crystal	symmetry	system	theory	remark	log10 of the solubility in O atoms per host atom (100 °C)	log10 of the solubility in O atoms per host atom (400 °C)	log10 of the solubility in O atoms per host atom (800 °C)
Co	P63/mmc	vacancy-trapped oxygen, ferromagnetic, vacancies in equilibrium, under 1 bar of O2, if no compound forms	r2SCAN on rescaled RPBE geometries	not checked against measurements; this functional tends to overestimate metals' moments	-8.8	-6.5	-5.4